Simulation summary

At the HSE level, tetragonal Ga2 O6 Sr3 [I4/mmm] shows a calculated E_g (direct) of 3.57 eV.

At the HSE level, monoclinic Mo1 Nb1 Sb2 Te5 Ti1 [Cm] shows a calculated E_g (direct) of 1.07 eV.

At the HSE level, hexagonal As2 P4 Si4 W1 [P-6m2] shows a calculated E_g (direct) of 0.95 eV.

At the HSE level, rhombohedral As2 Mg1 Se2 Te2 [R-3m] shows a calculated E_g (direct) of 1.19 eV.

At the HSE level, tetragonal Co1 Ir1 Li2 Si2 Ti2 [I-42d] shows a calculated E_g (direct) of 1.81 eV.

At the HSE level, monoclinic Ag2 Cd1 Ge1 Te4 [Pc] shows a calculated E_g (direct) of 0.92 eV.

At the HSE level, tetragonal Cd2 Cu1 S4 Sb2 Se2 Tl1 [I-4] shows a calculated E_g (direct) of 2.16 eV.

At the HSE level, orthorhombic Ca2 In1 Lu1 Se4 [Cmmm] shows a calculated E_g (direct) of 1.80 eV.

At the HSE level, Rb3Cd7TlIn3Sb13 [R3m] shows a calculated E_g (direct) of 0.97 eV.

According to HSE, monoclinic ordered Mg0.5Cd0.5Te0.75Se0.25 [C2] has a calculated E_g (direct) of 2.32 eV.

According to HSE, tetragonal Cd1 P2 [P4_32_12] has a calculated E_g (direct) of 0.50 eV.

According to HSE, 4H-AlN [P63mc] has a calculated E_g (direct) of 5.57 eV. Experiment gives AlN (4H, P63mc) a band gap of 5.9 eV (film, 298 K, approximate value, epitaxial layer on 4H-SiC, reflectance spectra).

According to HSE, CsVW2N6 [I41/a] has a calculated E_g (direct) of 2.39 eV.

At the HSE level, monoclinic As3 Cu1 Li1 P1 [P2_1] shows a calculated E_g (direct) of 1.20 eV.

According to HSE06+D3, Al2BiP [I-42d] has a calculated E_g (direct) of 1.41 eV, a calculated electronic band gap E_g with SOC included of 1.12 eV, a crystallographic density D_x of 4.99 g/cm3 and an E_hull (compound itself excluded from the hull) of 83 meV atom⁻¹.

According to HSE, HgTe3 [C2] has a calculated E_g (direct) of 0.99 eV.

According to HSE, 2H-LiTaS2 has a calculated E_g (direct) of 2.13 eV.

According to HSE, brannerite-type MgV2O6 [C2/m] has a calculated E_g (direct) of 4.15 eV.

According to HSE, monoclinic Bi1 In3 Pb2 S8 [C2/m] has a calculated E_g (direct) of 1.33 eV.

At the HSE level, trigonal O6 Sb1 Sc1 Ti1 [P312] shows a calculated E_g (direct) of 4.46 eV and a calculated electronic band gap E_g with SOC included of 4.37 eV.

According to HSE, rhombohedral Bi2 I1 P1 Te1 [R3m] has a calculated E_g (direct) of 1.07 eV.

According to HSE, monoclinic Al2 Ga1 Sb3 [Cc] has a calculated E_g (direct) of 1.58 eV.

According to HSE, Li2CdCl4 [P4122] has a calculated E_g (direct) of 5.51 eV.

At the HSE level, orthorhombic Ba1 Te3 Zr1 [Pnma] shows a calculated E_g (direct) of 0.60 eV.